Nb₄N (Pm-3m) was studied in DFT (PBEsol), where its mass density equals 8.349 g/cm³, its average nearest-neighbor distance ⟨d_NN⟩ equals 2.300 Å, its unit-cell parameter a equals 4.249 Å and its mean first-shell distance at the Nb site equals 2.711 Å.

Within DFT (PBE), LuIn2GaO6 (R3) (remark: doubtful) is found to have a mass density of 7.543 g/cm³, a unit cell dimension c of 14.53 Å and an avg. NN distance at the Lu site (6 neighbors) of 2.252 Å.

Experiment gives InN (P63mc) a density of 6.81 g/cm³ (298 K) and a = 3.533, c = 5.693 Å (300 K). wurtzite indium mononitride was studied in DFT (PBE), where its mass density equals 6.691 g/cm³, its average nearest-neighbor distance ⟨d_NN⟩ equals 2.180 Å, its unit-cell parameter a equals 3.575 Å, its unit cell dimension c equals 5.778 Å and its avg. NN distance at the In site (4 neighbors) equals 2.182 Å.

Measurements on ZrC (Fm-3m) find a density of 6.44 g/cm³. Within DFT (PBEsol), ZrC (zirconium(IV) carbide) (R3m) is found to have a mass density of 5.369 g/cm³, an average nearest-neighbor distance ⟨d_NN⟩ of 2.174 Å, a unit-cell parameter a of 3.619 Å, a unit cell dimension c of 59.12 Å and a minimum Zr–neighbor distance d_min of 2.144 Å.

When Co3S4 (Fd-3m) is measured, the density is 4.87 g/cm³ (spinel, X-ray density) and a = 9.404 Å (linnaeite). Co₃S₄ (cobalt(II,III) sulfide) (Fd-3m) was studied in DFT (PBEsol), where its mass density equals 5.293 g/cm³, its average nearest-neighbor distance ⟨d_NN⟩ equals 2.129 Å, its unit-cell parameter a equals 9.148 Å and its mean first-shell distance at the Co site equals 2.192 Å.

As measured, Sr3P2O8 (R-3m) has a density of 4.53 g/cm³ (trigonal) and a = 5.39, c = 19.79 Å. Within DFT (PBEsol), palmierite-type Sr₃P₂O₈ is found to have a mass density of 4.567 g/cm³, an average nearest-neighbor distance ⟨d_NN⟩ of 1.761 Å, a unit-cell parameter a of 5.374 Å, a unit cell dimension c of 19.75 Å and a mean first-shell distance at the Sr site of 2.657 Å.

Within DFT (PBE), YGaAl₄N₆ (Cm) is found to have a mass density of 4.061 g/cm³, an average nearest-neighbor distance ⟨d_NN⟩ of 1.927 Å, a unit-cell parameter a of 17.07 Å, a b-axis lattice constant of 3.245 Å, a unit cell dimension c of 5.177 Å and a lattice angle β of the conventional cell of 90.59 degrees.

Within DFT (PBEsol), Ga2Hf3C4P (R3m) is found to have a mass density of 9.865 g/cm³, an average nearest-neighbor distance ⟨d_NN⟩ of 2.242 Å, a unit-cell parameter a of 3.271 Å, a unit cell dimension c of 41.09 Å and a mean first-shell distance at the Ga site of 2.205 Å.

Within DFT (PBE), YZnTlC₂ (P-4m2) is found to have a mass density of 6.624 g/cm³, an average nearest-neighbor distance ⟨d_NN⟩ of 2.409 Å, a unit-cell parameter a of 4.143 Å, a unit cell dimension c of 5.589 Å and an avg. NN distance at the Y site (4 neighbors) of 2.340 Å.

Sr₂Ta₂Ir₄Ga (C2/m) was studied in DFT (PBE), where its mass density equals 11.41 g/cm³, its average nearest-neighbor distance ⟨d_NN⟩ equals 2.672 Å, its unit-cell parameter a equals 11.94 Å, its b-axis lattice constant equals 4.090 Å, its unit cell dimension c equals 10.13 Å and its lattice angle β of the conventional cell equals 126.0 degrees.

Within r2SCAN meta-GGA, TiMoRu3Co3 (P4mm) is found to have a mass density of 10.21 g/cm³, an average nearest-neighbor distance ⟨d_NN⟩ of 2.555 Å, a unit-cell parameter a of 3.700 Å, a unit cell dimension c of 7.412 Å and an avg. NN distance at the Co site (12 neighbors) of 2.575 Å.

Within DFT (PBEsol), TaWMoN₃ (P3m1) is found to have a mass density of 13.59 g/cm³, an average nearest-neighbor distance ⟨d_NN⟩ of 2.178 Å, a unit-cell parameter a of 2.880 Å, a unit cell dimension c of 8.552 Å and an avg. NN distance at the N site (6 neighbors) of 2.190 Å.

Within rev-vdW-DF2, InBN₂ (P-6m2) is found to have a mass density of 5.312 g/cm³, an average nearest-neighbor distance ⟨d_NN⟩ of 1.901 Å, a unit-cell parameter a of 3.292 Å and an avg. NN distance at the In site (3 neighbors) of 1.901 Å.

In experiments on TiAl3 (I4/mmm), the density is 3.4 g/cm³ and a = 3.846, c = 8.594 Å (D0_22). Within DFT (PBEsol), D022 titanium trialuminide is found to have a mass density of 3.432 g/cm³, an average nearest-neighbor distance ⟨d_NN⟩ of 2.699 Å, a unit-cell parameter a of 3.817 Å, a unit cell dimension c of 8.553 Å and an avg. NN distance at the Ti site (12 neighbors) of 2.811 Å.

Experiment gives PdSe (P42/m) a density of 7.8 g/cm³. PdSe (palladium monoselenide) (P6₃/mmc) was studied in DFT (PBEsol), where its mass density equals 8.610 g/cm³, its average nearest-neighbor distance ⟨d_NN⟩ equals 2.621 Å, its unit-cell parameter a equals 3.825 Å, its unit cell dimension c equals 5.644 Å and its minimum Pd–neighbor distance d_min equals 2.621 Å.

ZrTiWN₃ (P3m1) was studied in DFT (PBEsol), where its mass density equals 9.823 g/cm³, its average nearest-neighbor distance ⟨d_NN⟩ equals 2.149 Å, its unit-cell parameter a equals 3.057 Å, its unit cell dimension c equals 7.623 Å and its avg. NN distance at the W site (6 neighbors) equals 2.156 Å.

Na₂TaNbO₆ (R-3) was studied in DFT (PBEsol), where its mass density equals 5.823 g/cm³, its average nearest-neighbor distance ⟨d_NN⟩ equals 2.064 Å, its unit-cell parameter a equals 5.498 Å, its unit cell dimension c equals 13.59 Å and its avg. NN distance at the Na site (3 neighbors) equals 2.406 Å.

Zn₂InGa₃O₈ (R-3m) was studied in r2SCAN meta-GGA, where its mass density equals 6.297 g/cm³, its average nearest-neighbor distance ⟨d_NN⟩ equals 2.004 Å, its unit-cell parameter a equals 5.960 Å, its unit cell dimension c equals 14.98 Å and its avg. NN distance at the Ga site (6 neighbors) equals 2.010 Å.

Within DFT (PBE), TaNbAsBi (Imm2) is found to have a mass density of 11.35 g/cm³, an average nearest-neighbor distance ⟨d_NN⟩ of 2.695 Å, a unit-cell parameter a of 3.620 Å, a b-axis lattice constant of 3.653 Å, a unit cell dimension c of 12.34 Å and an avg. NN distance at the Bi site (6 neighbors) of 2.864 Å.

Experimentally, ZnSnO3 (R-3) has a = 5.284, c = 14.091 Å (ilmenite, powder X-ray diffraction). Within DFT (PBEsol), ilmenite-type zinc tin trioxide (R-3) is found to have a mass density of 6.757 g/cm³, an average nearest-neighbor distance ⟨d_NN⟩ of 2.028 Å, a unit-cell parameter a of 5.308 Å, a unit cell dimension c of 14.03 Å and an avg. NN distance at the Sn site (6 neighbors) of 2.086 Å.

GePbCSn (P3m1) was studied in DFT (PBEsol), where its mass density equals 7.700 g/cm³, its average nearest-neighbor distance ⟨d_NN⟩ equals 2.422 Å, its unit-cell parameter a equals 3.578 Å, its unit cell dimension c equals 15.97 Å and its mean first-shell distance at the Pb site equals 2.262 Å.

Within DFT (PBE), CdSiN2 (P-6m2) is found to have a mass density of 5.343 g/cm³, an average nearest-neighbor distance ⟨d_NN⟩ of 2.139 Å, a unit-cell parameter a of 3.706 Å, a unit cell dimension c of 4.404 Å and an avg. NN distance at the Cd site (5 neighbors) of 2.165 Å.

Experimentally, Co (Im-3m) has a = 2.827 Å (bcc). Experimentally, Co (hcp, P63/mmc) has a density of 8.85 g/cm³ (298 K). Co (Im-3m) was studied in DFT (PBEsol), where its mass density equals 9.291 g/cm³, its average nearest-neighbor distance ⟨d_NN⟩ equals 2.392 Å, its unit-cell parameter a equals 2.762 Å and its avg. NN distance at the Co site (8 neighbors) equals 2.392 Å.

Within DFT (PBE), Ir₂CoPdSi₈ (R-3m) is found to have a mass density of 7.111 g/cm³, an average nearest-neighbor distance ⟨d_NN⟩ of 2.399 Å, a unit-cell parameter a of 3.977 Å, a unit cell dimension c of 39.61 Å and an avg. NN distance at the Ir site (8 neighbors) of 2.467 Å.